DFT results

We ran r²SCAN on BaPtSi [P213] and found that its charge-current spin polarization Pj (majority spin positive) is 0.0 %, its lowest plasma frequency ωp along any direction is 2.48 eV, its largest plasma energy ħω_p along any direction is 2.48 eV, its product of bulk resistivity and electron mean free path is 42.7 10⁻¹⁶ Ω m², its minimum ρλ over the transport axes is 42.7 10⁻¹⁶ Ω m² and its product of bulk resistivity and mean free path along the least favourable axis is 42.7 10⁻¹⁶ Ω m². When LaNiSn [Pnma] is calculated with r²SCAN, the charge-current spin polarization Pj (majority spin positive) is 0.0 %, the lowest plasma frequency ωp along any direction is 2.18 eV, the largest plasma energy ħω_p along any direction is 2.85 eV, the product of bulk resistivity and electron mean free path is 23.0 10⁻¹⁶ Ω m², the minimum ρλ over the transport axes is 18.8 10⁻¹⁶ Ω m² and the product of bulk resistivity and mean free path along the least favourable axis is 31.7 10⁻¹⁶ Ω m². We ran r²SCAN on Na₆SnSb [P3m1] and found that its charge-current spin polarization Pj (majority spin positive) is -9 %, its lowest plasma frequency ωp along any direction is 0.31 eV, its largest plasma energy ħω_p along any direction is 2.44 eV, its product of bulk resistivity and electron mean free path is 47.6 10⁻¹⁶ Ω m², its minimum ρλ over the transport axes is 32.5 10⁻¹⁶ Ω m² and its product of bulk resistivity and mean free path along the least favourable axis is 699.2 10⁻¹⁶ Ω m². When Hf₂BCl₂ [P-3m1] is calculated with r2SCAN+rVV10, the charge-current spin polarization Pj (majority spin positive) is 0.0 %, the rms electron velocity at the Fermi level is 7.38 10⁵ m/s, the lowest plasma frequency ωp along any direction is 0.52 eV, the product of bulk resistivity and electron mean free path is 22.9 10⁻¹⁶ Ω m², the minimum ρλ over the transport axes is 15.4 10⁻¹⁶ Ω m² and the largest plasma energy ħω_p along any direction is 4.86 eV. When ThBC [Cmcm] is calculated with r2SCAN+rVV10, the charge-current spin polarization Pj (majority spin positive) is 0.0 %, the rms electron velocity at the Fermi level is 4.13 10⁵ m/s, the lowest plasma frequency ωp along any direction is 3.21 eV, the product of bulk resistivity and electron mean free path is 13.3 10⁻¹⁶ Ω m², the minimum ρλ over the transport axes is 9.9 10⁻¹⁶ Ω m² and the product of bulk resistivity and mean free path along the least favourable axis is 17.7 10⁻¹⁶ Ω m². We ran r²SCAN on Th₂Pd [I4/mcm] and found that its charge-current spin polarization Pj (majority spin positive) is 0.0 %. We ran r²SCAN on TaNb₂InC₂ [P6₃/mmc] and found that its charge-current spin polarization Pj (majority spin positive) is 0.0 %, its lowest plasma frequency ωp along any direction is 1.67 eV, its largest plasma energy ħω_p along any direction is 2.51 eV, its product of bulk resistivity and electron mean free path is 36.1 10⁻¹⁶ Ω m², its minimum ρλ over the transport axes is 29.7 10⁻¹⁶ Ω m² and its product of bulk resistivity and mean free path along the least favourable axis is 64.0 10⁻¹⁶ Ω m². When Cu₃P (cuprous phosphide) [P6₃/mmc] is calculated with r2SCAN+rVV10, the charge-current spin polarization Pj (majority spin positive) is 0.0 %, the rms electron velocity at the Fermi level is 6.99 10⁵ m/s, the lowest plasma frequency ωp along any direction is 2.33 eV, the product of bulk resistivity and electron mean free path is 51.9 10⁻¹⁶ Ω m², the minimum ρλ over the transport axes is 43.6 10⁻¹⁶ Ω m² and the product of bulk resistivity and mean free path along the least favourable axis is 84.4 10⁻¹⁶ Ω m². When Ta₂V₃Ga [Cmcm] is calculated with r²SCAN, the charge-current spin polarization Pj (majority spin positive) is 0.0 %, the lowest plasma frequency ωp along any direction is 2.27 eV, the largest plasma energy ħω_p along any direction is 3.12 eV, the product of bulk resistivity and electron mean free path is 17.1 10⁻¹⁶ Ω m², the minimum ρλ over the transport axes is 13.3 10⁻¹⁶ Ω m² and the product of bulk resistivity and mean free path along the least favourable axis is 24.8 10⁻¹⁶ Ω m². When RhBi3 [Pnma] is calculated with r2SCAN+D4, the charge-current spin polarization Pj (majority spin positive) is 0.0 %, the rms electron velocity at the Fermi level is 4.76 10⁵ m/s, the lowest plasma frequency ωp along any direction is 2.75 eV, the largest principal value of ωp is 4.14 eV, the product of bulk resistivity and electron mean free path is 21.9 10⁻¹⁶ Ω m² and the minimum ρλ over the transport axes is 15.3 10⁻¹⁶ Ω m². We ran r2SCAN+rVV10 on La₂Cu₂I [P-6m2] and found that its charge-current spin polarization Pj (majority spin positive) is 0.0 %. When CaRh2B2 [Fddd] is calculated with r²SCAN, the charge-current spin polarization Pj (majority spin positive) is 0.0 %, the lowest plasma frequency ωp along any direction is 1.85 eV, the largest plasma energy ħω_p along any direction is 2.61 eV, the product of bulk resistivity and electron mean free path is 41.3 10⁻¹⁶ Ω m², the minimum ρλ over the transport axes is 33.4 10⁻¹⁶ Ω m² and the product of bulk resistivity and mean free path along the least favourable axis is 66.8 10⁻¹⁶ Ω m².